{"compound": "Al6As4SbP", "space_group": "Cm", "method": "PBE", "mean atomic volume [A^3/atom]": 24}
{"compound": "BaPbAlTaO6", "space_group": "F-43m", "method": "MACE-MPA-0 (machine-learned potential)", "E_f [eV/atom]": -2.8}
{"compound": "Hf2MoSiC4", "space_group": "P3m1", "system": "point defect N_C (next to 1 Hf and 3 Mo), 1/16 substitution", "method": "PBEsol", "lattice parameter a [angstrom]": 3.320, "c lattice constant [angstrom]": 11.22, "average bond length at the dopant site (4 nearest neighbors) [angstrom]": 2.048, "relative change in mean atomic volume [%]": -0.361}
{"compound": "ordered Cd0.2Zn0.8O", "space_group": "Cm", "system": "neutral point defect V_O (site 2 of 5), 30-atom simulation cell", "method": "PBE", "average outward displacement of the defect's nearest neighbors [angstrom]": -0.146, "maximum atomic displacement in the host lattice [angstrom]": 0.424}